Simulation summary

Cd incorporated on the Au sublattice in CaAu$_2$In (Fm-3m) (1 in 16) was studied in rMS-RPBEl, where its density of states N(E) averaged over approximately E$_F$ ± 0.4 eV equals 0.358 states/eV per atom.
Within HSE06 hybrid DFT, a neutral Sn vacancy in Sr2Cu4SnGe3 (P-4m2) (40-atom cell) is found to have a density of states N(E) averaged over approximately E$_F$ ± 0.4 eV of 0.358 states/eV per atom.